First-principles data

[r2SCAN with HSE06 band edges] RbZr₂(PO₄)₃ [R3̄c, No. 167], Ta-for-Zr substitution (Ta_Zr): unpaired electrons (charge +1) = 0.00, unpaired electrons (charge 0) = 1, unpaired electrons (charge -1) = 2
[r2SCAN with HSE06 band edges] SrWO₄ [P4/nbm, No. 125], C-for-O substitution (C_O): transition level above valence band (+1/0) = 2.57 eV, transition level below conduction band (+1/0) = 2.77 eV, transition level above valence band (0/-1) = 4.14 eV, transition level below conduction band (0/-1) = 1.20 eV, transition level above valence band (-1/-2) = 4.21 eV, transition level below conduction band (-1/-2) = 1.13 eV
[r2SCAN with HSE06 band edges] wurtzite AlN, Al self-interstitial (Alᵢ): unpaired electrons (charge +3) = 0.00, unpaired electrons (charge +2) = 1, unpaired electrons (charge +1) = 0.00, unpaired electrons (charge 0) = 1, unpaired electrons (charge -1) = 0.00, unpaired electrons (charge -2) = 1
[DFT (r2SCAN)] La₅Sn₂O₁₂ [C2/m, No. 12]: net magnetic moment = 0.05 μB/atom
[r2SCAN with HSE06 band edges] Ba₆SnNb₄O₁₈ [R3̄m, No. 166], H at an interstitial site (Hᵢ), at the defect's most favorable μ limit: formation energy with Fermi level in mid gap = 0.05 eV
[r2SCAN+rVV10 with HSE06 band edges] C3H3InO6 [P63], H vacancy, site 6c at 0.2 0.7 0.79, in equilibrium with the phases into which the crystal would decompose: formation energy with Fermi level in mid gap = 1.04 eV
[DD-RSH-CAM] Sb3O4F [P21/c], O vacancy, site 4e at 0.38 0.17 0.53: transition level above valence band (+2/+1) = 2.35 eV, transition level below conduction band (+2/+1) = 2.58 eV, transition level above valence band (+1/0) = 2.47 eV, transition level below conduction band (+1/0) = 2.46 eV, transition level above valence band (0/-2) = 3.83 eV, transition level below conduction band (0/-2) = 1.10 eV
[r2SCAN+rVV10] InTaOBr₂Cl₂ [C2, No. 5]: exfoliation energy = 15.0 meV/Å², exfoliation energy = 63 meV/atom, layer ionisation energy = 6.45 eV